crystal  case  theory  remark  in-plane IR intensity per cell (x + y) [km/mol]
amorphous SiO2 with 4.1 OH/nm²  band of the Si-O stretch of O bonded to Hf and Si (the higher in wavenumber of 2 such; one mode per cell) at the reacting site before the step O-H* + (O)2Hf(C5H5)(NMe2)* → (O)3Hf(C5H5)* + HNMe2 (earlier: HfCp(NMe2)3 binds at O-H and loses NMe2 as HNMe2, then the grafted group loses NMe2 as HNMe2 to another O-H), simulation cell of 1.5 nm²  PBEsol  not checked against measurements; one small patch, and a learned potential made the glass; rough, from few k-points  64